- Ta2NbC3 (space group P-3m1), (10-10) surface, 10.9 Å film: DFT (LDA) (remark: doubtful: it includes the strain energy of another functional's geometry) surface energy 3.79 J m-2
- InGaAl4As6 (space group #156), Al_As^{×} center (site 2 of 6), calculated in a cell of 48 atoms: r2SCAN+D3(BJ) (remark: doubtful) net μ_spin per cell 0.189 μB, maximum spin magnetic moment on a single atom 0.030 μB
- KErS2 (space group #166): DFT-PBEsol maximum spin magnetic moment on a single atom 2.788 μB
- AlB2-type CrB2, Ga_Cr center, site fraction 1/8: hybrid DFT (HSE06) (remark: doubtful: it includes the strain energy of another functional's geometry) substitution energy 2.87 eV
- PtPd14Bi (space group #38), Va_Pd^{×} center (site 6 of 7), vs. pure elements, 32 atoms/cell: MS0 (remark: doubtful: it includes the strain energy of another functional's geometry) formation energy 0.75 eV
- Au5Ag5Sn2 (space group #12), Ga_Sn center, site fraction 1/6: hybrid DFT (HSE06) mean density of states in a window of roughly ±0.4 eV centred on E_F 0.245 states/eV per atom
- rock salt CdO, Lu_Cd center, 12.5% Lu-doped: DFT-PBEsol mean density of states in a window of roughly ±0.4 eV centred on E_F 0.075 states/eV per atom
- Pt4B(0001) surface (space group #166), slab thickness = 15.8 Å: vdW-DF3-opt2 mean density of states in a window of roughly ±0.2 eV centred on E_F 0.728 states/eV per atom